Simulation summary

- orthorhombic NO2SbSr (space group No. 46): MACE-MPA-0+D3(BJ) (machine-learned potential) frequency of the lowest Γ-point optical mode (negative values denote imaginary frequencies) -81.40 cm-1
- monoclinic Bi2Te5 (space group No. 12): r²SCAN+D3(BJ) volume per atom 35.6 Å^3/atom
- tetragonal GaNi2Zn (space group No. 123): PET-OMat-S (machine-learned potential) (remark: without LO-TO splitting) highest phonon wavenumber at q = 0 (without LO–TO splitting) 254 cm-1
- trigonal GaN6Sc3Y2 (space group No. 156), lattice parameters set to Sc3In2GaN6 values: r²SCAN+D3(BJ) (remark: without LO-TO splitting) highest phonon wavenumber at q = 0 (without LO–TO splitting) 719 cm-1
- hexagonal PdSbSr (space group No. 187): MACE-MPA-0 (machine-learned potential) G_Hill 23.85 GPa, Young's modulus (Voigt–Reuss–Hill average) 61.52 GPa, elastic tensor component C11 114.3 GPa, elastic tensor component C12 65.54 GPa, elastic tensor component C13 30.85 GPa, elastic tensor component C33 40.65 GPa
- orthorhombic Au4BrClK2Rb4 (space group No. 44): mBEEF enthalpy of formation -0.94 eV per atom
- tetragonal FeHf2Rh (space group No. 123): DFT-r2SCAN computed band-gap energy 0.00 eV
- trigonal Sb4SnTe7 (space group No. 164): DFT (LDA) G_Hill 28.50 GPa, Young's modulus (Voigt–Reuss–Hill average) 70.43 GPa, elastic tensor component C11 87.91 GPa, elastic tensor component C12 21.44 GPa, elastic tensor component C13 31.25 GPa, elastic tensor component C33 59.42 GPa